| Compound | Case | Method | Remark | Thermochemical onset at 0 K [eV] |
|---|---|---|---|---|
| the gas-phase dissociative electron attachment e⁻ + CF3OH → CF3 + OH⁻ | parent molecule: trifluoromethanol | CCSD(T)//ωB97X-D3(BJ) | not checked against measurements | 3.10 |
| gas-phase ion-pair formation e⁻ + MoO2Cl(OtBu) → MoOCl(OtBu)⁺ + O⁻ + e⁻ | - | r²SCAN-D4//ωB97X-D3(BJ) | not checked against measurements | 12.79 |
| gas-phase EI fragmentation WHCl2 + e⁻ → [WCl2]⁺ + H + 2e⁻ | - | B2GP-PLYP-D3(BJ)//ωB97X-D3(BJ) | not checked against measurements | 10.86 |
| gas-phase EI fragmentation RuOCl4 + e⁻ → [RuOCl3]⁺ + Cl + 2e⁻ | - | CCSD(T)//ωB97X-D3(BJ) | not checked against measurements; some of this molecule's thresholds have a large triples correction | 11.40 |
| gas-phase dissociative electron attachment e⁻ + ZrF4(OMe2) → ZrF3(OMe2)⁻ + F | - | B2GP-PLYP-D3(BJ)//ωB97X-D3(BJ) | not checked against measurements | 6.31 |
| gas-phase ionizing electron–Co(O)H2 collision yielding H + Co(O)H⁺ + 2e with the ion in a rearranged structure | - | ωB97M-V//ωB97X-D3(BJ) | not checked against measurements; unsure, as CCSD(T) disagrees; the double hybrid and the other functionals disagree; a species has a lower, rearranged form; the neutral has a lower form | 7.76 |
| gas-phase dissociative ionization e⁻ + Sb(vinyl)3 → Sb(vinyl)2⁺ + C2H3 + 2 e⁻ | - | PBE0-D3(BJ)//ωB97X-D3(BJ) | not checked against measurements | 9.79 |
| gas-phase dissociative ionization e⁻ + TeCl(SMe) → Te(SMe)⁺ + Cl + 2 e⁻ | - | ωB97M-V//ωB97X-D3(BJ) | not checked against measurements; a ground state's spin is unsure | 10.82 |
| gas-phase dissociative electron attachment e⁻ + ReO(OMe) → Re(OMe) + O⁻ | - | PBE0-D3(BJ)//ωB97X-D3(BJ) | not checked against measurements | 5.63 |
| dissociative ionization of gaseous Ni(C2H4)(CO) by electron impact to give Ni(CO) + C2H4⁺ + 2 e⁻ | - | ωB97M-V//ωB97X-D3(BJ) | not checked against measurements; unsure, as CCSD(T) disagrees | 11.81 |
| gas-phase EI fragmentation MoOCl3 + e⁻ → [MoCl3]⁺ + O + 2e⁻ | - | PBE0-D3(BJ)//ωB97X-D3(BJ) | not checked against measurements | 14.80 |
| gas-phase dissociative electron attachment e⁻ + MoO2Cl2(OMe2) → MoOCl2(OMe2) + O⁻ | - | ωB97M-V//ωB97X-D3(BJ) | not checked against measurements | 3.87 |